DFT results

Compound, Space group, Case, Method, Remark, Isotropic hyperfine interaction with the ²⁹Si nucleus [MHz], Silicon-29 dipolar hyperfine coupling constant (A∥ − A_iso)/2 [MHz]
diamond cubic Si, Fd-3m, "Zn on Si's site next to interstitial Ni, charge 0, spin 1, about C3v symmetry, nucleus: Si with 3 Si at 2.34 to 2.36 Å, 1 Ni at 2.49 Å and 1 Zn at 2.51 Å, 2.49 Å from the atom with the most spin, mean of 3 alike", HSE06 hybrid DFT, the ground state is unsure; the isotropic part lacks core polarization, -43.9, -9.25
4H-SiC, "P6_3mc, #186", "B_{Si}–Mg_{Si} pair, 4H polytype, charge +1, spin 1, on the quasi-cubic site of Si and the quasi-cubic site of Si, about C1 symmetry, nucleus: Si with 4 C at 1.85 to 1.88 Å, 1.85 Å from the atom with the most spin", r2SCAN on HSE06 geometries, the isotropic part lacks core polarization, 13.3, 0.34